{"compound": "rutile TiO2 with 2 Mg for Ti and 4 Sb for Ti in 12 formula units", "system": "lowest arrangement found, stress-free, space group Pmmn, the ideal rutile cell's axes a ≤ b", "method": "LDA", "remark": "the same calculation in r2SCAN+rVV10 missed its lab check; undoped rutile TiO2 comes out much too soft", "soft-mode frequency along the a axis [cm-1]": 65, "soft-mode wavenumber along b [cm-1]": 65, "soft-mode frequency along the c axis [cm-1]": 170, "fraction of the a-axis ionic permittivity due to the soft mode": 0.18, "soft-mode share of the b-axis lattice permittivity": 0.18, "soft-mode fraction of the ionic dielectric constant along c": 0.14}